Simulation summary

Sn replacing Ga near the interface of an amorphous HfO2 layer on amorphous InGa3Zn2O8, at a depth of 1.2 Å in amorphous InGa3Zn2O8 from interface 1; HISS (remark: one site in one model; one charge is only metastable; the glass itself may hold the carrier; includes a wider rearrangement of the stack; the same calculation in HSE06 missed its lab check); (+1/-1) charge transition level above the a-InGa3Zn2O8 VBM 4.41 eV
Fe replacing Ga near the interface of an amorphous Al2O3 layer on amorphous InGa3Zn2O8, 0.4 Å from interface 1 in a-InGa3Zn2O8, coordinated by 4 O; TASK (remark: one site in one model; one charge is only metastable; the glass itself may hold the carrier); (0/-1) charge transition level above the a-InGa3Zn2O8 VBM 3.16 eV